DFT results

With HSE, we obtain for the N_O-Nb_Zr complex in monoclinic zirconia (P2_1/c) (remark: N_O–Nb_Zr(+6) may not be converged) a binding energy (positive if they attract) (N_O(+5) + Nb_Zr(+1) → N_O–Nb_Zr(+6)) of -0.37 eV.
With HSE, we obtain for the N_O-Si_Hf complex in monoclinic hafnium oxide (remark: N_O–Si_Hf(+5) can rearrange into a lower defect; the host may rearrange around N_O(+6); N_O(+6) may not be converged) a binding energy (positive if they attract) (Fermi level at the host's own trapped hole's level) of 1.46 eV.
Calculations on the V_Zr-H_i complex in ordered Hf0.5Zr0.5O2 (Pc) (ordered alloy) with HSE (remark: the host may rearrange around v_Zr–H_i(+2); a lower state of v_Zr–H_i(+2) may be missing; v_Zr(0) can rearrange into a lower defect; the host may rearrange around v_Zr(0); v_Zr can rearrange into a lower defect) yield a binding energy (positive if they attract) (v_Zr(0) + H_i(+1) + h⁺ → v_Zr–H_i(+2)) of 1.58 eV.
With PBE0, we obtain for Al on Si's site next to interstitial Cu in alpha-quartz SiO2 (P3221) a binding energy (positive if they attract) (Al_Si(-1) + Cu_i(+2) → Al_Si–Cu_i(+1)) of 2.72 eV and a binding energy (positive if they attract) (Al_Si(-1) + Cu_i(+1) → Al_Si–Cu_i(0)) of 1.46 eV.
With r²SCAN, we obtain for the O_i-O_i complex in beta-gallium oxide (C2/m) (remark: O_i–O_i(-4) may not be converged) a binding energy (positive if they attract) (O_i(-2) + O_i(-2) → O_i–O_i(-4)) of -0.07 eV.